DFT results

Formula  Space group  Case  Functional  Remark  Average electron effective mass [m0]
lead titanium tin oxide (PbTi2SnO6)  Amm2  -  mBJ  doubtful  1.56
cesium barium telluride (Cs2BaTe2)  Ibam  at the lattice parameters of Cs2PbTe2  HSE06 hybrid DFT  doubtful  1.39
ordered Al0.25Ga0.75Te0.25Se0.25S0.5  P1  P1-type order, 50% pairs of dissimilar atoms  rev-vdW-DF2  doubtful: it relaxed to a cell whose proportions differ from the given one's by over 8%  0.19
AgScF4  P4/mmm  -  DFT-LDA  -  0.60
ordered In0.75Al0.25P0.5Sb0.5  C2  -  r2SCAN meta-GGA  -  0.06
tungsten telluride (WTe2)  P-6m2  -1% biaxial strain parallel to (0001)  r2SCAN+rVV10  -  0.45
strontium iridium hydride (Sr2IrH5)  I4mm  -  DFT (PBEsol)  -  0.59
bismuth tungsten oxide (Bi2WO6)  Aea2  -4.5% biaxial strain parallel to (001)  r2SCAN meta-GGA  doubtful  1.23
SiSe2  P-3m1  under uniaxial strain of -1% in the [11-20] direction  rev-vdW-DF2  doubtful: the gap is so narrow that the bands may be inverted  0.30
magnesium thallium aluminum telluride (MgTlAlTe4)  I-4  -  r2SCAN meta-GGA  -  0.35
InAl6P7  R3m  -1% uniaxial strain along [11-20]  r2SCAN meta-GGA  -  0.34
C8H8BrNSe2  P21  at 2 GPa  DFT-LDA  -  1.74
francium potassium manganese fluoride (FrKMnF5)  Pmmm  shear strain of +1.8% between the [001] and [100] directions  HSE06 hybrid DFT  doubtful  8.30
Hf2Ge2TiO10  R3m  at the lattice parameters of Hf2Zr2TiO10  DFT (PBEsol)  -  0.76
hafnium zirconium tin sulfide (HfZrSnS6)  R-3  -  r2SCAN+rVV10  -  0.56
strontium aluminum zirconium oxide (SrAl2ZrO6)  R32  at the lattice parameters of BaAl2ZrO6  r2SCAN meta-GGA  -  1.81
C3H5N9  P-1  +1% biaxial strain parallel to (001)  r2SCAN meta-GGA  -  2.41
Pd2SiS6  C2/m  -  rev-vdW-DF2  doubtful  0.79
ScIn6GaN8  P3m1  -  HSE06 hybrid DFT  -  0.14
Ag3SO4F  P-43m  -2.4% biaxial strain parallel to (001)  DFT (PBEsol)  -  0.42
CS14  R-3m  P = 1 GPa  TM  -  0.57
LaAlOSe2  P4/nmm  -  DFT (PBEsol)  -  1.20
InSbSe2  R3m  -  HLE17  -  0.30
CsSnPBr6  P312  -  r2SCAN meta-GGA  -  0.74
lithium tantalum ruthenium silicide (LiTaRuSi)  F-43m  -  HSE06 hybrid DFT  -  0.34
GaS  Cmcm  -  DFT-LDA  doubtful  0.18
Ba3Sb2P  P-62m  -  r2SCAN meta-GGA  -  0.19
MgHg2S2Se  C2  -  AK13  -  0.50
B3 MgTe  -  P = 3 GPa  MGGAC  -  0.37
ScSeCl  Pmmn  -  rev-vdW-DF2  doubtful  1.68
AgAlSiTe4  I-4  +1.6% uniaxial strain along [001]  HSE06 hybrid DFT  -  0.48
CaSeF  C2/m  -  PBEsol+D3  doubtful  0.69